Calculations on tetragonal EuNi4Sb2 in P42/mnm, No. 136 with DFT-PBEsol (remark: without LO-TO splitting) yield a highest optical phonon frequency at Γ of 243 cm⁻¹. With hybrid DFT (HSE06), we obtain for monoclinic Ga2S3 in Cc (+3.6% biaxial strain in the (001) plane) a calculated smallest direct gap of 2.938 eV and an avg. in-plane stress (+ = tension) of 1.770 GPa. Measurements on unstrained Ga2S3 (α, monoclinic, Cc) find an optical gap of 3.44 eV.